DFT results

| crystal | space group | system | theory | result |
|---|---|---|---|---|
| Al3Bi3GaP | Cm | - | DFT-r2SCAN | enthalpy of formation -0.11 eV per atom |
| Ta3W2 | I4/mmm | on the lattice of Ta3Nb2 | DFT (LDA) | DOS near E_F (about ±0.2 eV) 0.940 states/eV per atom |